Calculated properties

According to PBE0-D3(BJ)/SMD//B3LYP-D4 with 12 explicit outer waters, the complexation equilibrium [Mn(H2O)6]²⁺ + F⁻ ⇌ [MnF(H2O)5]⁺ + H2O in water (remark: the same calculation in ωB97M-V/SMD missed its lab check; the method's mean absolute error on like measurements is 2.2 log units) has a log10 of the binding constant at 25 °C of 1.8.
According to r²SCAN ΔSCF, a P substitutional on Si adjacent to a Si vacancy (P_Si–V_Si) in α-quartz SiO2 (P3_221) (charge -3, atom: Si with 5 O at 1.63 to 1.83 Å, 1.8 Å from the defect) (remark: such values missed their lab check; the frozen core may make Si's shifts 10 to 20% too large) has a final-state (screening) part of the Si 2p shift (relative to the perfect crystal) of -0.21 eV.
According to r²SCAN, an O atom (bonded to 3 Ga; 2.60 Å from the defect) at interstitial H (charge -1; as H on metal; nearest metals Ga at 1.7 Å, Zn at 1.8 Å, Ga at 2.9 Å, Zn at 2.9 Å and Ga at 3.2 Å) in amorphous form of InGaZnO4 (remark: not checked against measurements; a learned potential made the glass; usually not the lowest form at this charge; without the cell's charged background, about 0.2 eV higher per unit of positive charge; with the core hole its sign may differ) has an initial-state O 1s binding-energy shift (relative to its element's mean in the defect-free film) of 0.47 eV and an initial-state O 1s binding-energy shift (relative to the same atom without the defect) of -0.03 eV.
At the PBEsol at r²SCAN's lattice level, B on Al's site in wurtzite AlN (P63mc) (charge 0, C3v symmetry) shows a mean distance from B to 4 N neighbours (for the defect's B) of 1.664 Å.